Crystal  Space group  System  Functional  Result
Y₂SnN  R3̄m  -  hybrid DFT (HSE06)  DOS within ~0.4 eV of E_F 0.238 states/eV per atom
TiHf4NbC6  P3m1  W substituting for Hf (site 1 of 4), 1 in 16  hybrid DFT (HSE06)  DOS within ~0.4 eV of E_F 0.155 states/eV per atom
BaCaPtAl  R3m  Au_Pt, with 14.3% gold  DFT (LDA)  DOS within ~0.4 eV of E_F 0.918 states/eV per atom
Ta₂WMo₂S₁₀  Cm  -  rVV10  DOS within ~0.4 eV of E_F 0.373 states/eV per atom
Pd3As  P1  Pb substituting for As, 1 in 8  DFT (LDA)  DOS within ~0.4 eV of E_F 0.459 states/eV per atom
TaNbSn4  I4/mcm  As substituting for Sn, 1 in 16  hybrid DFT (HSE06)  DOS within ~0.4 eV of E_F 0.424 states/eV per atom
La₉Al₃N₂  P3̄m1  Cd_Al (site 2 of 2), site fraction 1/6  DFT (r2SCAN)  DOS within ~0.4 eV of E_F 0.838 states/eV per atom
Hf₃Zr₂TiAg₆  Cmm2  -  DFT (r2SCAN)  DOS within ~0.4 eV of E_F 0.518 states/eV per atom; G_VRH 53.28 GPa; E_Hill 139.5 GPa; energy relative to the composition-weighted average of HfZrAg₂ and HfTiAg₂ in their P4mm forms 7.940 meV/atom; Hill-averaged Poisson ratio 0.309; longitudinal wave speed c_L in a polycrystal 4.349 km/s
ZrCr₆P₄  P6̄m2  -  AM05  DOS within ~0.4 eV of E_F 1.109 states/eV per atom
Co₂NiAl₃  Cmmm  -  hybrid DFT (HSE06)  DOS within ~0.4 eV of E_F 0.266 states/eV per atom; spin polarization P close to the Fermi level 9.35 %; largest on-site spin moment 1.100 μB
Li₂MgIn  Fm3̄m  Cu_Li, site fraction 1/16  r²SCAN+SOC  DOS within ~0.4 eV of E_F 0.265 states/eV per atom
LaI₂  Cm  V_I[0] (site 1 of 2), supercell size: 36 atoms  optB88-vdW  DOS within ~0.4 eV of E_F 0.864 states/eV per atom
YFeC  P42/mmc  Zn substituting for Fe, 1 in 8  r²SCAN+rVV10  DOS within ~0.4 eV of E_F 0.532 states/eV per atom; spin polarization P close to the Fermi level -31.60 %; net μ_spin per cell 12.6 μB; largest on-site spin moment 2.201 μB
La₂AlSi₂  P4/mbm  La_Al[0], supercell size: 30 atoms  DFT (PBEsol)  DOS within ~0.4 eV of E_F 0.493 states/eV per atom
TiCo₂Al  P4/mmm  Nb_Ti, site fraction 1/8  DFT (PBEsol)  DOS within ~0.4 eV of E_F 0.756 states/eV per atom; spin polarization P close to the Fermi level 12.26 %; net μ_spin per cell 5.76 μB; largest on-site spin moment 0.415 μB
Ca₂IrO₄  Cmmm  Ir_Ca[0], supercell size: 28 atoms  hybrid DFT (HSE06)  DOS within ~0.4 eV of E_F 0.201 states/eV per atom
Heusler ScNi₂Ga  -  Hf_Sc, site fraction 1/8  hybrid DFT (HSE06)  DOS within ~0.4 eV of E_F 0.453 states/eV per atom
BaCrNiAs2  I-4m2  -  DFT (PBEsol)  DOS within ~0.4 eV of E_F 0.586 states/eV per atom; spin polarization P close to the Fermi level 29.86 %; largest on-site spin moment 2.064 μB
Ti₆CuGa₂  P6̄2m  -  r²SCAN+SOC  DOS within ~0.4 eV of E_F 1.049 states/eV per atom
ZrTi₂Al₅  I4/mmm  Sn_Al (next to 8 Al and 4 Zr), site fraction 1/25  r²SCAN+SOC  DOS within ~0.4 eV of E_F 0.483 states/eV per atom
CaCo₆Sb₄  P6̄m2  -  hybrid DFT (HSE06)  DOS within ~0.4 eV of E_F 0.255 states/eV per atom; spin polarization P close to the Fermi level 9.97 %; largest on-site spin moment 1.698 μB
HfZr₂C₂N  P3m1  Oᵢ[0], supercell size: 24 atoms  DFT (PBEsol)  DOS within ~0.4 eV of E_F 0.163 states/eV per atom
Hf₂TaGe₆  C222  V_Hf[0], supercell size: 36 atoms  HISS  DOS within ~0.4 eV of E_F 0.257 states/eV per atom
NiAgAl2  P4/mmm  neutral Ni-on-Al antisite, 32-atom cell  SOGGA  DOS within ~0.4 eV of E_F 0.337 states/eV per atom
Rh2Cu5  P-1  neutral Cu vacancy (next to 9 Cu and 3 Rh), 28-atom cell  DFT (r2SCAN)  DOS within ~0.4 eV of E_F 0.968 states/eV per atom
Nb₆WIr  Amm2  Sn_Nb (site 2 of 4), with 16.7% tin  r²SCAN+SOC  DOS within ~0.4 eV of E_F 0.697 states/eV per atom
Ta₄W₃  R3̄m  Hf_Ta (next to 4 Ta and 4 W), site fraction 1/16  DFT (PBEsol)  DOS within ~0.4 eV of E_F 0.863 states/eV per atom
CaCu4Al8  I4/mmm  -  HLE17  DOS within ~0.4 eV of E_F 0.244 states/eV per atom
Nb₃Mo₃PtAl  R3  Pt_Nb[0], supercell size: 32 atoms  DFT (r2SCAN)  DOS within ~0.4 eV of E_F 0.897 states/eV per atom
NbS₃-I  P1̄  -  rVV10  DOS within ~0.4 eV of E_F 0.182 states/eV per atom
YRuIrB2  I-4m2  Ni substituting for Ru, 1 in 5  DFT (LDA)  DOS within ~0.4 eV of E_F 0.315 states/eV per atom
Zr4N  Pm-3m  -  r²SCAN+SOC  DOS within ~0.4 eV of E_F 0.805 states/eV per atom